Q: What does r²SCAN+rVV10 give for CsI4MgNa (space group P2_1/m)?
A: The mean Bader charge (Cs) is 0.84 e, the mean Bader charge (Na) is 0.88 e, the mean Bader charge (Mg) is 1.65 e and the mean Bader charge (I) is -0.84 e.